Task: estimate the DFT-HSE06 result for the (0001) surface of ZrTi2Ni9 (space group R-3m) (18.7 Å film) (remark: doubtful: it includes the strain energy of another functional's geometry).
Answer: surface energy per unit area 2.31 J m⁻²

Q: What does DFT-r2SCAN give for the (001) surface plane of CrPd2Au6 (space group C2/m) (slab thickness = 12.1 Å) (remark: not the ground state)?
A: The surface energy per unit area is 1.25 J m⁻².

Task: estimate the rMS-RPBEl result for the (100) surface plane of Cd2ZnSeTe2 (space group Cmc21) (slab thickness = 6.6 Å) (remark: doubtful: it includes the strain energy of another functional's geometry).
Answer: surface energy per unit area 0.16 J m⁻²

Task: estimate the WC result for the (001) surface of Zn2WO4 (space group C2/c) (10.8 Å film) (remark: doubtful: it includes the strain energy of another functional's geometry).
Answer: surface energy per unit area 1.02 J m⁻²

Task: estimate the AM05 result for the (100) surface plane of ordered In0.4Al0.6Sb (space group I-4m2) (slab thickness = 4.5 Å) (remark: doubtful: it includes the strain energy of another functional's geometry).
Answer: surface energy per unit area 0.44 J m⁻²

Q: What does DFT-PBEsol give for the (0001) surface of Ta2Co3Au2 (space group R-3m) (6.6 Å film)?
A: The surface energy per unit area is 1.47 J m⁻².

Q: What does r2SCAN+D3(BJ)-ATM give for the (010) surface plane of GaAl2PSb2 (space group Cm) (slab thickness = 4.2 Å)?
A: The surface energy per unit area is 0.65 J m⁻².

Q: What does MS1 give for the (001) surface of RhBiSe (space group P213) (9.4 Å film) (remark: doubtful: it includes the strain energy of another functional's geometry)?
A: The surface energy per unit area is 0.82 J m⁻².

Q: What does PET-MAD-S 1.6 (machine-learned potential) give for the (10-10) surface plane of O3-LiMoO2 (slab thickness = 8.0 Å)?
A: The surface energy per unit area is 1.61 J m⁻².

Q: What does DFT-PBEsol give for the (0001) surface plane of Ni6Ga8Al (space group R-3) (slab thickness = 9.7 Å)?
A: The surface energy per unit area is 1.60 J m⁻².

Task: estimate the r2SCAN+rVV10 result for the (11-20) surface plane of KScSe2 (space group R-3m) (slab thickness = 9.9 Å).
Answer: surface energy per unit area 0.70 J m⁻²

Q: What does DFT-PBEsol give for the (10-10) surface plane of PbSnS2 (space group P-3m1) (slab thickness = 11.9 Å) (remark: doubtful: the cells may differ in a second way, such as a distortion that only some of them made, so their differences needn't come from the stated change)?
A: The surface energy per unit area is 0.36 J m⁻².